DFT results

Within HSE06, monoclinic ordered Ge0.375Si0.625 (Pm) (remark: doubtful: the step to a band edge, which was taken from another method's bands, may not hold here) is found to have a computed energy gap of 0.8 eV.
SnSi2CGe2 (Imm2) (+2.4% biaxial strain in the (001) plane) was studied in PBE, where its computed energy gap equals 0.0 eV.
Within HSE06@PBE, monoclinic ordered Sn0.25Ge0.75Se (Pm) (+1.5% equibiaxial strain in (001)) (remark: doubtful: the step to a band edge, which was taken from another method's bands, may not hold here) is found to have a computed energy gap of 1.2 eV.
Within PBE+D4, GaAlAsP (Cm) is found to have a computed energy gap of 1.5 eV.